Task: estimate the GW (G₀W₀@r2SCAN) result for GaAlInB2N5 (space group Cm).
Answer: theoretical band-gap energy 3.24 eV

Task: estimate the SevenNet-0 (machine-learned potential) result for BaCaCdSb₂ (space group Cmc2₁).
Answer: E_form -0.91 eV atom⁻¹